When cubic AlAs (110) (thickness t = 10.1 Å) is calculated with DFT-LDA (remark: doubtful: it includes the strain energy of another functional's geometry), the γ_surf is 0.89 J/m2. When trigonal Al3NP2 (11-20) (#156) (thickness t = 3.6 Å) is calculated with MACE-MPA-0+D3(BJ) (machine-learned potential), the γ_surf is 0.74 J/m2. When trigonal GaAl2N3 (11-20) (#164) (thickness t = 8.7 Å) is calculated with DFT-LDA (remark: doubtful: it includes the strain energy of another functional's geometry), the γ_surf is 3.12 J/m2. We ran DFT (PBEsol) on the (001) surface of LiNbO3 (C2/c) (9.8 Å film) and found that its γ_surf is 2.27 J/m2. We ran DFT-LDA on rhombohedral Al2PAs (11-20) (#160) (thickness t = 3.9 Å) (remark: doubtful: it includes the strain energy of another functional's geometry) and found that its γ_surf is 0.80 J/m2. When monoclinic HfZrO4 (010) (#14) (thickness t = 9.8 Å) is calculated with DFT (PBE), the γ_surf is 1.11 J/m2. When CrB-type TaB (001) (thickness t = 7.9 Å) is calculated with r2SCAN meta-GGA (remark: doubtful: it includes the strain energy of another functional's geometry), the γ_surf is 3.57 J/m2. When monoclinic Fe4Ni (100) (#12) (thickness t = 11.6 Å) is calculated with MACE-MPA-0 (machine-learned potential), the γ_surf is 2.75 J/m2. We ran MACE-MPA-0 (machine-learned potential) on the (001) surface of FeSi-type RuSi (P213) (21.3 Å film) and found that its γ_surf is 2.04 J/m2. We ran MACE-MPA-0 (machine-learned potential) on t-LaNbO4 (001) (thickness t = 5.9 Å) and found that its γ_surf is 0.65 J/m2. We ran DFT (PBEsol) on tetragonal Nb3Ga2 (100) (#127) (thickness t = 6.9 Å) (remark: doubtful: it includes the strain energy of another functional's geometry) and found that its γ_surf is 2.74 J/m2. We ran PBE+rVV10L on rock-salt HfN (001) (thickness t = 6.8 Å) (remark: doubtful: it includes the strain energy of another functional's geometry) and found that its γ_surf is 1.80 J/m2. When monoclinic TiZnTe4 (100) (#10) (thickness t = 5.9 Å) is calculated with DFT-LDA (remark: doubtful: it includes the strain energy of another functional's geometry), the γ_surf is 0.34 J/m2. We ran PW91 on rock-salt TiN (110) (thickness t = 7.5 Å) (remark: doubtful: it includes the strain energy of another functional's geometry) and found that its γ_surf is 2.69 J/m2. When tetragonal SiS2 (110) (thickness t = 12.0 Å) is calculated with PET-OMAD-S (machine-learned potential), the γ_surf is 0.67 J/m2. We ran DFT (PBE) on the (111) surface of VPt3 (Pm-3m) (11.3 Å film) and found that its γ_surf is 1.69 J/m2. We ran DFT (PBEsol) on orthorhombic NiCu2 (010) (#71) (thickness t = 9.0 Å) (remark: doubtful: it includes the strain energy of another functional's geometry) and found that its γ_surf is 2.41 J/m2. We ran PET-OMAD-S (machine-learned potential) on the (010) surface of AuCu2Sn (Cmcm) (9.6 Å film) and found that its γ_surf is 0.80 J/m2. In the lab, Co (Fm-3m) shows a mean surface energy of 2.282 J/m² (high temperature, near melting point). We ran PET-OMat-S (machine-learned potential) on cubic Co (111) (#225) (thickness t = 14.2 Å) and found that its γ_surf is 2.06 J/m2. We ran DFT-LDA on orthorhombic PtCuSn2 (010) (#58) (thickness t = 10.5 Å) (remark: doubtful: it includes the strain energy of another functional's geometry) and found that its γ_surf is 1.16 J/m2. Experimentally, ZrO2 (monoclinic, P21/c) has a mean surface energy of 2.9 J/m² (surface enthalpy, hydrated surface, averaged over facets, calorimetry on nanoparticles). We ran DFT (PBEsol) on rutile-type ZrO2 (100) (thickness t = 9.7 Å) and found that its γ_surf is 1.22 J/m2. When chalcopyrite MgSiN2 (110) (#122) (thickness t = 8.2 Å) is calculated with PW91 (remark: doubtful: it includes the strain energy of another functional's geometry), the γ_surf is 2.02 J/m2. When monoclinic WP2 (100) (#12) (thickness t = 11.1 Å) is calculated with DFT (PBEsol), the γ_surf is 1.79 J/m2. When hexagonal Ni2AsSb (11-20) (#187) (thickness t = 7.5 Å) is calculated with DFT (PBEsol), the γ_surf is 1.11 J/m2.